Calculated properties

We ran transition-state theory on rev-vdW-DF2//r2SCAN+rVV10 (no better than guessing on published processes) on the initial uptake of HfI4 after the inhibitor bis(dimethylamino)dimethylsilane (100 Pa; a full layer wherever it stays) on bare W(110) versus amorphous Si₃N₄ with surface densities of 4.3 nm⁻² NH₂ and 4.3 nm⁻² NH (partial pressure of the precursor: 10 Pa) (remark: this method missed its lab check on sticking probabilities; first steps on ideal surfaces, not a film's selectivity; one patch of a glass that a learned potential made; the limits are for a further step that takes 1 s or no time; the slab has a lower form; this approach missed its lab check on selectivity; uptake on Si3N4 may be too high; uptake on W(110) is rough) and found that its lower limit of log10 of the uptake-rate ratio W(110)/Si₃N₄ at 150 °C is -15.3, its lower limit of log10 of the uptake-rate ratio W(110)/Si₃N₄ at 250 °C is -13.3, its lower limit of log10 of the uptake-rate ratio W(110)/Si₃N₄ at 350 °C is -11.8, its maximum log10 ratio of uptake rates, W(110) over Si₃N₄, at 150 °C (upper bound) is -9.7, its maximum log10 ratio of uptake rates, W(110) over Si₃N₄, at 250 °C (upper bound) is -8.8 and its maximum log10 ratio of uptake rates, W(110) over Si₃N₄, at 350 °C (upper bound) is -8.2.